DFT results

r2SCAN gives H trapped at a vacancy of Ta in Ta5N6 (space group P63/mcm) (the lowest of the inequivalent Ta sites, H next to 1 N) (remark: the real crystal is probably full of vacancies, unlike this ideal one) a lowest of the three local vibrational mode energies of H (host atoms fixed) of 88 meV, a ħω_2 of H in the frozen host (ω1 ≤ ω2 ≤ ω3) of 124 meV and a highest vibrational mode energy ħω of H (host atoms fixed) of 376 meV.

r2SCAN gives H_{i} diffusion in Ta4N3 (space group I4/mmm) (highest-energy TS for 3D migration, H coordination: 2 Ta + 2 N) an energy ħω of the lower of the two H modes transverse to the diffusion path (frozen lattice) of 144 meV and an energy ħω of the higher of the two H modes transverse to the diffusion path (frozen lattice) of 362 meV.